DFT results

| Crystal | Symmetry | Method | Remark | Result |
|---|---|---|---|---|
| Ti2SbS6 | C2/m | r2SCAN+rVV10 | - | elastic stiffness constant C11 47.0 GPa; elastic stiffness constant C12 21.8 GPa; elastic stiffness constant C13 40.5 GPa; elastic stiffness constant C22 142 GPa; elastic stiffness constant C23 21.7 GPa; elastic stiffness constant C33 65.3 GPa |
| MgCu₂SiSe₂S₂ | Fmm2 | DFT (r2SCAN) | - | elastic stiffness constant C44 38.1 GPa; elastic stiffness constant C55 40.7 GPa; elastic stiffness constant C66 18.3 GPa |
| Sc-Zr-Ru compound Sc₃ZrRu₂ | P4/mmm | DFT (r2SCAN) | - | elastic stiffness constant C11 206 GPa; elastic stiffness constant C12 71.6 GPa; elastic stiffness constant C13 66.0 GPa; elastic stiffness constant C33 138 GPa; elastic stiffness constant C44 46.6 GPa; elastic stiffness constant C66 32.9 GPa |
| Ga₂Se₂S | Cc | DFT (r2SCAN) | - | elastic stiffness constant C11 54.0 GPa; elastic stiffness constant C12 21.1 GPa; elastic stiffness constant C13 14.3 GPa; elastic stiffness constant C22 68.3 GPa; elastic stiffness constant C23 18.8 GPa; elastic stiffness constant C33 108 GPa |
| SnAsTe3 | P21/m | r2SCAN+rVV10 | - | elastic stiffness constant C44 15.7 GPa; elastic stiffness constant C55 13.0 GPa; elastic stiffness constant C66 6.8 GPa; elastic stiffness constant C15 -1.9 GPa; elastic stiffness constant C25 -2.7 GPa; elastic stiffness constant C35 8.4 GPa |
| Sc5Ni2Te | I4/mcm | DFT (r2SCAN) | - | elastic stiffness constant C11 114 GPa; elastic stiffness constant C12 63.2 GPa; elastic stiffness constant C13 66.5 GPa; elastic stiffness constant C33 101 GPa; elastic stiffness constant C44 55.6 GPa; elastic stiffness constant C66 24.4 GPa |
| Ti₂CoB₂ (titanium cobalt boride) | Cmmm | DFT (r2SCAN) | - | elastic stiffness constant C44 159 GPa; elastic stiffness constant C55 223 GPa; elastic stiffness constant C66 151 GPa |
| SrCoTaO₅ (strontium cobalt tantalum oxide) | C2/c | r2SCAN+U | elastically unstable | elastic stiffness constant C44 18.2 GPa; elastic stiffness constant C55 80.9 GPa; elastic stiffness constant C66 19.2 GPa; elastic stiffness constant C15 50.7 GPa; elastic stiffness constant C25 12.8 GPa; elastic stiffness constant C35 -13.1 GPa |